Calculated properties

ScPtGa (Pnma) by r²SCAN → unscreened Drude ħω_p 4.68 eV, smallest principal Drude plasma energy ħω_p 3.72 eV, first (lowest) plasmon energy 13.39 eV, solar energy absorption of an opaque layer 43 %, luminous transmittance T_lum for a 10 nm thin film 33 %, hyperbolic bandwidth 0.00 eV
Ag₂CdGeTe₃Se (Cm) by r²SCAN+rVV10 → single-crystal elastic constant C11 66.0 GPa, single-crystal elastic constant C12 28.5 GPa, single-crystal elastic constant C13 38.2 GPa, single-crystal elastic constant C22 70.1 GPa, single-crystal elastic constant C23 39.7 GPa, single-crystal elastic constant C33 53.9 GPa
GaNb₂S₄ (Imm2) by r²SCAN → 4s-projected local density of states at the Fermi level per eV per gallium atom 0.095, 4p-projected local density of states at the Fermi level per eV per gallium atom 0.049, 4d-projected local density of states at the Fermi level per eV per niobium atom 0.96, 3p-projected local density of states at the Fermi level per eV per sulfur atom 0.13
Bi₂AlCrO₆ (R3) by r²SCAN+U → distance to the convex hull 39 meV atom⁻¹, mass per unit volume 8.52 g cm⁻³, ΔH_f (incl. SOC) -2.006 eV atom⁻¹
CaVF₅ (C2/c) by r²SCAN+U → single-crystal elastic constant C44 34.5 GPa, single-crystal elastic constant C55 60.6 GPa, single-crystal elastic constant C66 17.4 GPa, single-crystal elastic constant C15 59.6 GPa, single-crystal elastic constant C25 -20.5 GPa, single-crystal elastic constant C35 -24.0 GPa
Sc₂CuAu₃ (P4mm) by r²SCAN → avg. Bader charge (Sc) 1.67 e, avg. Bader charge (Cu) -0.30 e, avg. Bader charge (Au) -1.01 e
SnBrCl (Pnma) by r²SCAN+rVV10 → distance between the nearest tin and chlorine atoms 2.64 Å, distance between the nearest tin and bromine atoms 2.87 Å
Y4Fe4Al (C2/m) by r²SCAN → plasma frequency 1.36 eV, root mean square (RMS) electron velocity on the Fermi surface 1.79 ×10⁵ m/s, ρλ 53.3 ×10⁻¹⁶ Ω m², ω_p,min 1.14 eV, Drude plasma energy (maximum over directions) 1.45 eV, product of bulk resistivity and mean free path (ρ_0λ) along the optimal axis 46.8 ×10⁻¹⁶ Ω m²
CaHfZn₂ (P4/mmm) by r²SCAN → single-crystal elastic constant C11 101 GPa, single-crystal elastic constant C12 61.0 GPa, single-crystal elastic constant C13 49.8 GPa, single-crystal elastic constant C33 110 GPa, single-crystal elastic constant C44 48.3 GPa, single-crystal elastic constant C66 75.6 GPa
ordered Ge₀.₂₅Si₀.₇₅ (P-4m2) by r²SCAN → electron effective mass in the ab plane 0.52 m0, electron effective mass m_e* along the c direction 0.23 m0
Mn(BH4)2 (P-4n2) by r²SCAN → average spin moment per Mn atom including induced moments 4.95 μ_B
Sr₂GaNbO₆ (I4/m) by r²SCAN → unsigned quadrupole coupling constant (QCC) of Ga 1.39 MHz, frequency of the uppermost Ga NQR line 0.697 MHz, V_zz(Nb) 0.43 ×10²¹ V/m², asymmetry parameter η of the Nb EFG tensor 0.00, unsigned quadrupole coupling constant (QCC) of Nb 3.30 MHz, frequency of the uppermost Nb NQR line 0.550 MHz
Rb3AgPu2S6 (C2/m) by HSE06 → theoretical minimum vertical gap between the valence and conduction bands 1.39 eV
Ca₂CuRuO₆ (C2) by r²SCAN+U → magnetization 0.10 T, P(E_F) 100 %
K₃U₂HfS₆ (C2/m) by r²SCAN → formation enthalpy -1.7 eV atom⁻¹
KEuS₂ (R-3m) by r²SCAN+rVV10 → single-crystal elastic constant C11 82.9 GPa, single-crystal elastic constant C12 22.4 GPa, single-crystal elastic constant C13 26.3 GPa, single-crystal elastic constant C33 62.8 GPa, single-crystal elastic constant C44 26.4 GPa, single-crystal elastic constant C14 9.9 GPa